Simulation summary

Mn5Co6Al [Cmmm], (110) surface by r2SCAN meta-GGA => surface energy 2.4 J/m²